Simulation summary

Q: What does transition-state theory on r²SCAN+rVV10 (no better than guessing on published processes) give for the initial uptake of MoO2Cl2 with no inhibitor on bare Mo(110) versus hydroxylated monoclinic HfO2(-111), with 2.3 terminal OH and 2.3 bridging OH per nm² (precursor pressure at the surface 10 Pa) (remark: this method missed its lab check on sticking probabilities; first steps on ideal surfaces, not a film's selectivity; this approach missed its lab check on selectivity; uptake on Mo(110) may be too high)?
A: The log10 of the uptake rate on Mo(110) over that on crystalline HfO2 (250 °C) is 0.0, the log10 of the uptake rate on Mo(110) over that on crystalline HfO2 (400 °C) is 0.0 and the log10 of the uptake rate on Mo(110) over that on crystalline HfO2 (550 °C) is 0.0.